Y2Cu3Si (Pmm2) by r²SCAN -> mean energy of a set of vacancies 1.51 eV
U2Co3Si (P6_3/mmc) by r²SCAN -> mean energy of a set of vacancies 2.11 eV
CoRu (Pmma) by r²SCAN -> mean energy of a set of vacancies 2.06 eV
MgPd6Al8 (R-3) by r²SCAN -> mean energy of a set of vacancies 1.67 eV
PrAgGa (Imm2) by r²SCAN -> mean energy of a set of vacancies 1.52 eV
full-Heusler Co2VGa by r²SCAN -> mean energy of a set of vacancies 1.93 eV
Y2MgIr2 (P4/mbm) by r²SCAN -> mean energy of a set of vacancies 1.19 eV
Nb6AlSn (Pm-3) by r²SCAN -> mean energy of a set of vacancies 2.11 eV